Simulation summary

crystal & case & theory & remark & result \\
\hline
InSb (F-43m) with Se on 6.25% of the Sb sites (9.0×10²⁰ cm⁻³) & periodic array of neutral dopants, at the undoped r2SCAN+rVV10 lattice, no spin-orbit coupling & TASK on r2SCAN geometries & the same calculation in HSE06 missed its lab check & computed carrier-induced bandgap shift at matched electron density (undoped host, uniform neutralising background) -0.018 eV \\
ZnSe (F-43m) with a substitutional iodine concentration of 1.4×10²¹ cm⁻³ (6.25% of the selenium sublattice) & non-SOC calculation, ordered array of neutral impurities, host at its undoped r2SCAN lattice constants & LAK on r2SCAN geometries & the same calculation in HSE06 missed its lab check & computed carrier-induced bandgap shift at matched electron density (undoped host, uniform neutralising background) -0.012 eV \\
heavily doped Ge (Fd-3m) with V substituting for 0.781% of the host atoms (3.4×10²⁰ cm⁻³) & neutral dopants on a regular lattice, r2SCAN cell of the dopant-free crystal, SOC off, L valley used for the CBM & TASK on r2SCAN geometries & the same calculation in HSE06 missed its lab check; the band edge that is followed isn't the host's outermost in this method & computed change in E$_{g}$ on adding as many holes to the undoped host in jellium 0.004 eV \\
heavily doped AlAs (F-43m) with 3.12% substitution of Al by Mg ([Mg] = 6.8×10²⁰ cm⁻³) & non-SOC calculation, ordered array of neutral impurities, host at its undoped r2SCAN lattice constants & HSE06 on r2SCAN geometries & this method missed its lab check & computed change in E$_{g}$ on adding as many holes to the undoped host in jellium 0.004 eV; conductivity effective mass of the undoped host with an equal hole concentration in jellium 0.529 m0; unscreened plasma frequency ħω_p (undoped host, same hole density, compensating jellium) 1.33 eV \\